Simulation summary

Task: estimate the DFT-r2SCAN result for an O atom (neighbours Ga at 1.78 Å (which has 3 O), Zn at 1.90 Å (4 O), Zn at 1.97 Å (5 O); 2.91 Å from the defect) at an O vacancy (charge +1; the missing O was bonded to 1 Ga and 3 Zn; nearest metals Ga at 1.8 Å, Zn at 1.9 Å, Zn at 2.1 Å, Zn at 2.6 Å and Zn at 3.3 Å) in amorphous InGaZnO_x (In/Ga/Zn molar ratio 1/3/6) (remark: a learned potential made the glass; this form is never the stable one in HSE06).
Answer: net s spin on the atom (in its PAW sphere) 0.004 electrons and net p spin on the atom (in its PAW sphere) 0.078 electrons

Q: What does LC-ωPBE-D3(BJ)/SMD//B3LYP-D4 with no outer waters give for the aqueous ligand substitution [WOF4(H2O)] + HF → [WF5(OH)] + H2O (remark: not checked against measurements, and ωB97M-V/SMD's mean absolute error on binding constants is 8.1 log units)?
A: The log10 of the equilibrium constant at 25 °C is -8.4.

Task: estimate the rev-vdW-DF2 result for the reaction CH3CH* → CH3* + CH* on Si-terminated C54-TiSi2(111) (remark: not checked against measurements).
Answer: reaction energy (each species adsorbed separately) -0.10 eV

Q: What does r2SCAN+rVV10 with PBEsol's Born charges and ε∞ give for anatase-type TiO2 with Sn occupying 2 of the Ti sites in 8 formula units (single SQS, relaxed to zero stress, space group C2/m, ideal anatase axes with a ≤ b, single domain at 0 K and constant strain) (remark: this method missed its lab check)?
A: The permittivity between fields of ±1 MV/cm (along a) is 52.8, the polarization induced by 1 MV/cm (along a) is 4.58 μC/cm² and the energy density stored at 1 MV/cm (along a) is 2.25 J/cm³.

Q: What does binary-encounter-Bethe (BEB) theory on Hartree-Fock orbitals with an ωB97M-V threshold give for gaseous SiCl2(NEt2) (name: dichloro(diethylamido)silicon) (remark: not checked against measurements)?
A: The total electron-impact ionization cross section at 8 eV is 0.0604 Å², the total electron-impact ionization cross section at 10 eV is 0.342 Å², the total electron-impact ionization cross section at 12 eV is 0.744 Å², the total electron-impact ionization cross section at 15 eV is 2.40 Å², the total electron-impact ionization cross section at 20 eV is 7.12 Å² and the total electron-impact ionization cross section at 30 eV is 14.1 Å².

Task: estimate the HSE06 (relaxed in HSE06) result for interstitial O in amorphous InGaZnO4 of low density (4.75 g/cm³) (at a site where it rests at charge 0 as a peroxide ion, with O bonded to Ga at 1.90 Å, In at 2.28 Å, and O bonded to Zn at 2.15 Å, In at 2.25 Å, In at 2.26 Å, Fermi level at the conduction band minimum, against ½O2) (remark: a learned potential made the glass; not checked against measurements, and a related check on crystals missed; one site in one model; includes a lasting rearrangement of the glass).
Answer: formation energy (charge -2) -1.43 eV

Q: What does HSE06 on r2SCAN geometries give for an In atom (neighbours O at 2.09, 2.09, 2.10, 2.16 and 2.21 Å; nearest metal Zn at 3.09 Å; 4.26 Å from the defect) at an O vacancy holding one H (charge 0; as H on metal; the missing O was bonded to 2 In, 1 Ga and 1 Zn; nearest metals In at 2.0 Å, In at 2.1 Å, In at 2.5 Å, Zn at 2.6 Å and Ga at 3.2 Å) in amorphous In-Ga-Zn oxide (In:Ga:Zn = 3:1:1) (remark: not checked against measurements; a learned potential made the glass; this method's Ga and In couplings were 30 to 70% too small in two measured radicals; the isotropic part lacks core polarization; this form is never the stable one in HSE06)?
A: The isotropic ¹¹⁵In hyperfine coupling is 39.3 MHz, the principal ¹¹⁵In hyperfine value (smallest in size) is 37.6 MHz, the principal ¹¹⁵In hyperfine value (middle in size) is 37.9 MHz and the principal ¹¹⁵In hyperfine value (largest in size) is 42.4 MHz.

Q: What does DFT (LDA) give for polar orthorhombic (Pca21) ZrO2 with C on 3.12% of the cation sites (stress-free, one quasi-random Zr31CO64 cell, single domain, axis 1 the long one and 3 along the polarization as counted from fluorite) (remark: not checked against measurements)?
A: The elastic constant C11 is 381 GPa, the elastic constant C22 is 374 GPa, the elastic constant C33 is 372 GPa, the elastic constant C23 is 131 GPa, the elastic constant C13 is 128 GPa and the elastic constant C12 is 154 GPa.

Task: estimate the CCSD(T)//PBE0-D3(BJ) result for the gas-phase reaction GaBr → Ga + Br (remark: not checked against measurements).
Answer: bond dissociation enthalpy at 298 K 399.4 kJ/mol

Q: What does a collision-limit estimate on ωB97M-V//PBE0-D3(BJ) give for the gas-phase reaction [Ti(NHMe)4]2 → 2 Ti(NHMe)4 (remark: not checked against measurements)?
A: The log10 of an upper bound on the high-pressure rate constant in s⁻¹ (200 °C) is 11.2.

Q: What does PBEsol ΔSCF on r2SCAN+rVV10 geometries give for a C atom (in C3H9O3Si; bonded to 3 H and Si; one of 2 alike) of the adsorbed product of the step O-SiMe3* + O3 → O-SiMe2(OOOMe)* (earlier: SiMe3(NMe2) binds at O-H and loses NMe2 as HNMe2) on (101) face of alpha-cristobalite SiO2 carrying 4.9 hydroxyls per square nanometre as single silanols (surface coverage 0.61 nm⁻²) (remark: not checked against measurements; the product may have lower forms)?
A: The core-level C 1s binding-energy shift (relative to C bonded to 3 H and Si in gaseous SiMe3(NMe2)) is 0.12 eV.

Q: What does optB88-vdW//rev-vdW-DF2 give for chlorine adatom on oxygen-precovered rhodium (211) (7.5 × 10¹⁴ O atoms/cm²) (A = 1.07 nm²) (remark: the same calculation in rev-vdW-DF2 missed its lab check on clean surfaces)?
A: The adsorption energy (negative if bound) is -3.07 eV and the change in adsorption energy from the clean surface (positive if weaker) is 0.76 eV.

Task: estimate the scalar-relativistic ωB97M-V result for a neutral Na atom interacting with a neutral Cd atom in vacuum (lowest-energy spin-unrestricted solution found) (remark: unlike r2SCAN's).
Answer: net number of unpaired spins (0.8 Å apart) 1

Task: estimate the CCSD(T)//ωB97X-D3(BJ) result for the gas-phase formation of SiH3SiHCl2 and SiH3Cl from SiHCl3 and Si2H6 by silylation (remark: not checked against measurements).
Answer: activation enthalpy at 298 K (from separated reactants, singlet path) 260.5 kJ/mol

Task: estimate the PBE0-D3(BJ)//ωB97X-D3(BJ) result for gaseous AlMe2(NEtMe) (name: (ethylmethylamido)dimethylaluminium).
Answer: vertical ionization energy 7.90 eV

Q: What does transition-state theory on rev-vdW-DF2//r2SCAN+rVV10 give for the reaction Hf(NMe2)4 → C8H23HfN4* + H* (by C-H scission; Hf(NMe2)4 = tetrakis(dimethylamido)hafnium) at a full inhibitor layer of 3-hexyne (bound by hexyne → C6H9* + ½ H2; 3.3 per nm²), less one molecule per cell, on clean Mo(110) (1.54 nm² surface unit cell, gas-phase pressure of 10 Pa) (remark: not checked against measurements; with estimated vibrations)?
A: The Arrhenius activation energy of the reaction from the adsorbed state (250 °C) is 0.50 eV, the log10 of the rate constant of the reaction from the adsorbed state in s⁻¹ (250 °C) is 4.3, the log10 of the reverse rate constant in s⁻¹ (250 °C) is 4.4 and the log10 of the reaction probability per collision (250 °C) is -9.0.

Task: estimate the DFT-r2SCAN result for a Zn atom (bonded to 4 O; 3.97 Å from the defect) at an O vacancy holding two H (charge 0; as two H on metals; the missing O was bonded to 3 In and 1 Zn; nearest metals In at 2.0 Å, In at 2.5 Å, Zn at 2.5 Å, In at 2.7 Å and In at 2.8 Å) in amorphous InGaZnO_x (In/Ga/Zn molar ratio 5/1/3) (remark: not checked against measurements; a learned potential made the glass; includes a lasting rearrangement of the glass; with the core hole its sign may differ).
Answer: initial-state Zn 1s binding-energy shift (relative to its element's mean in the defect-free film) 0.26 eV and initial-state Zn 1s binding-energy shift (relative to the same atom without the defect) 0.24 eV

Task: estimate the binary-encounter-Bethe (BEB) theory on Hartree-Fock orbitals with an ωB97M-V threshold result for gaseous Ge(NHMe)4 (name: tetrakis(methylamino)germane) (remark: not checked against measurements).
Answer: electron-impact ionization rate coefficient (Maxwellian electrons, kT = 2 eV) 8.4e-16 m³/s, electron-impact ionization rate coefficient (Maxwellian electrons, kT = 3 eV) 5.6e-15 m³/s, electron-impact ionization rate coefficient (Maxwellian electrons, kT = 5 eV) 3.2e-14 m³/s and electron-impact ionization rate coefficient (Maxwellian electrons, kT = 10 eV) 1.6e-13 m³/s

Q: What does r2SCAN+rVV10//rev-vdW-DF2 give for adsorbed HCN on Co/Si-terminated CoSi(100) (remark: the same calculation in rev-vdW-DF2 missed its lab check on binding energies; the slab's lower magnetic state isn't used)?
A: The harmonic free energy of adsorption at 10 Pa (200 °C) is -0.27 eV, the harmonic free energy of adsorption at 10 Pa (300 °C) is -0.02 eV and the harmonic free energy of adsorption at 10 Pa (400 °C) is 0.22 eV.

Q: What does PBE0-D3(BJ)//ωB97X-D3(BJ) give for the gas-phase dissociation Ta(vinyl)Cl4 → TaCl4 + C2H3 (remark: not checked against measurements)?
A: The bond dissociation energy at 0 K is 2.69 eV.

Q: What does PBEsol ΔSCF on r2SCAN geometries give for Al on Zr's site next to Al on Zr's site in HfZrO4 (Pc) (polar orthorhombic phase, Hf and Zr in alternate (001) planes, charge -2, atom: O with 1 Al at 1.85 Å and 2 Hf at 2.01 to 2.13 Å, 1.8 Å from the defect) (remark: such values missed their lab check)?
A: The core-level O 1s binding-energy shift (relative to the same site in the perfect crystal) is -1.00 eV and the core-level O 1s binding-energy shift (relative to the mean over O's sites in the perfect crystal) is -0.78 eV.

Task: estimate the r2SCAN+rVV10 result for the reaction Al-O + H2O → Al-OH + H-O of one molecule with one Al-O bond in amorphous Al2O3 (at one 1.72 Å bond picked for a low transition state, with the attacked Al bonded to 4 O, and the leaving O to 3 Al at angles of 127° and 148° to the bond, at the transition state) (remark: a learned potential made the glass; other bonds change too; the attacked bond doesn't fully break; a higher saddle may lie on the way).
Answer: Bader charge of the attacked Al 2.48 e, Bader charge of the leaving O -1.55 e, Bader charge of the molecule's O -1.40 e and Bader charge of the transferred H 0.64 e

Task: estimate the rev-vdW-DF2 result for solid Zn2(S2CNEt2)4 (crystalline molecular solid, P21/c symmetry, primitive-cell Z = 2) (remark: this method missed its lab check on differences between like compounds; melting and decomposition are ignored; this method overstates metal-organics' vapor pressures, on average over tenfold; this functional's sublimation energies depend on the pseudopotentials).
Answer: log10 of the vapor pressure in Pa (25 °C) -8.8, log10 of the vapor pressure in Pa (175 °C) 0.2, log10 of the vapor pressure in Pa (225 °C) 2.0, log10 of the vapor pressure in Pa (275 °C) 3.5 and sublimation temperature at a vapor pressure of 1 Torr 501 K

Q: What does PBEsol on rescaled r2SCAN geometries (VASP) give for Al substituting for B at the (111) coherent twin boundary in BAs (boron arsenide) (F-43m) (rotation twin, charge state 0, relative to the same site in the bulk) (remark: not checked against measurements)?
A: The site energy (1.1 Å from the fault's middle towards the anion face, in hexagonal stacking) is -0.074 eV and the site energy (1.7 Å from the fault's middle towards the cation face, in cubic stacking) is -0.075 eV.